Calculations on GaN₃ScY (space group P3m1, No. 156) (-3% biaxial strain in the (0001) plane, other dimensions held) with PBE (remark: without LO-TO splitting) yield an ω_max(Γ) of 643 1/cm.

Calculations on Au₄LaO₈Rb (space group I-4, No. 82) with MACE-MPA-0 (machine-learned potential) (remark: without LO-TO splitting) yield an ω_max(Γ) of 594 1/cm.